Computed values

HfZn2Si in P4/mmm / PET-OMat-S (machine-learned potential) (remark: without LO-TO splitting) / highest zone-center phonon frequency: 289 cm⁻¹
Al2GeS in I-42d / DFT-LDA / elastic Debye temperature: 407.3 K
V2MgO6 in C2/m, under biaxial strain of -0.8% in the (010) plane / hybrid DFT (HSE06) / longest distance from V to its first shell of neighbours: 2.013 Å
Sr2ScSbO6 in I4/m / DFT (PBEsol) / mean electron effective mass: 0.60 electron masses
AlPtRhMn in F-43m / DFT (PBEsol) / density of states within about 0.2 eV of the Fermi level: 0.505 states/eV per atom / mean Fermi velocity: 4.388 10⁵ m/s / spin polarisation near the Fermi level: -16.33 % / largest spin moment on one atom: 3.716 μB
Al2In2N3P in C2 / PET-OMAD-S (machine-learned potential) / formation energy: -0.53 eV per atom
PtAg2F6 in R-3, +1.5% shear deformation between [1-100] and [0001] / DFT (r2SCAN) / energy relative to the unstrained cell: 0.103 meV/atom / shear stress: 0.155 GPa
BiSbTe3 in Pmn2_1 / HSE06+D3(BJ) / calculated smallest direct gap: 0.956 eV